Simulation summary

Crystal & Symmetry & Functional & Photon-energy span of the optically clear window above the lowest-lying plasmon mode [eV] & Hyperbolic bandwidth [eV] & Chroma in the L*a*b* color space & CIELAB lightness & red–green coordinate a* & b* component in CIE L*a*b* color space \\
\hline
Ta$_3$N$_4$ & Pm$\bar{3}$m, no. 221 & DFT (r2SCAN) & 0.00 & 0.00 & 45 & 57 & 38 & -23 \\